{"formula": "ordered Hf₀.₅Zr₀.₅O₂", "sg": "Pc, no. 7", "case": "(V_Hf–V_O) defect complex, polar orthorhombic phase, Hf and Zr in alternate (001) planes, charge -3, spin 1/2, on the O site with 2 Hf and 1 Zr at a mean 2.11 Å, about C1 symmetry, nucleus: O with 2 Hf at 2.11 to 2.24 Å and 2 Zr at 2.13 to 2.28 Å, 2.28 Å from the atom with the most spin", "xc": "r2SCAN on HSE06 geometries", "remark": "in a test radical the isotropic part was over 25% off the all-electron value", "isotropic part of the ¹⁷O hyperfine tensor [MHz]": -17.1, "oxygen-17 anisotropic hyperfine constant b, defined by A∥ = a + 2b [MHz]": -1.66}
{"formula": "α-quartz SiO₂", "sg": "P3₂21, no. 154", "case": "(C_O–N_O) defect complex, charge 0, spin 1/2, about C1 symmetry, nucleus: O with 2 Si at 1.61 to 1.62 Å, 2.75 Å from the atom with the most spin", "xc": "PBEsol on HSE06 geometries", "isotropic part of the ¹⁷O hyperfine tensor [MHz]": -4.32, "oxygen-17 anisotropic hyperfine constant b, defined by A∥ = a + 2b [MHz]": -3.68, "quadrupolar coupling constant χ of oxygen-17 [MHz]": -4.73, "Voronoi atomic spin population ρ [electrons]": 0.022}
{"formula": "zircon-type HfSiO₄", "case": "N_O center, charge +2, spin 1/2, about C1 symmetry, nucleus: O with 1 Si at 1.60 Å and 2 Hf at 2.14 to 2.33 Å, 2.48 Å from the atom with the most spin", "xc": "PBEsol on HSE06 geometries", "remark": "a lower, rearranged state exists", "isotropic part of the ¹⁷O hyperfine tensor [MHz]": -5.01, "oxygen-17 anisotropic hyperfine constant b, defined by A∥ = a + 2b [MHz]": -12.3, "quadrupolar coupling constant χ of oxygen-17 [MHz]": -2.61, "Voronoi atomic spin population ρ [electrons]": 0.075}
{"formula": "monoclinic HfO₂", "sg": "P2₁/c, no. 14", "case": "Hfᵢ center, charge +1, spin 1/2, about C1 symmetry, nucleus: O with 5 Hf at 2.15 to 2.47 Å and 1 O at 2.43 Å, 2.47 Å from the atom with the most spin", "xc": "DD-PBE0 on HSE06 geometries", "isotropic part of the ¹⁷O hyperfine tensor [MHz]": -14.5, "oxygen-17 anisotropic hyperfine constant b, defined by A∥ = a + 2b [MHz]": -1.24, "quadrupolar coupling constant χ of oxygen-17 [MHz]": -2.27, "Voronoi atomic spin population ρ [electrons]": 0.013}